DFT results

| crystal | symmetry | theory | lattice thermal conductivity at 300 K from the Slack model [W/(m K)] |
|---|---|---|---|
| NaIn₂AlF₆ | Fm3̄m, No. 225 | Slack's formula on PBEsol's elastic constants | 0.4 |
| LuCuSe2 | P21/c | Slack's formula on r²SCAN+rVV10's elastic constants | 2.8 |
| double perovskite Sr₂AlTaO₆ | Fm3̄m, No. 225 | Slack's formula on r²SCAN's elastic constants | 27.2 |
| Li2MgGeO4 | Pc | Slack's formula on r²SCAN's elastic constants | 5.2 |
| NaClF₂ | P3₁21, No. 152 | Slack's formula on r²SCAN's elastic constants | 0.1 |
| Rb₂TiI₆ | Fm3̄m, No. 225 | Slack's formula on r²SCAN+rVV10's elastic constants | 0.5 |
| half-Heusler TiPtGe | - | Slack's formula on r²SCAN's elastic constants | 13.2 |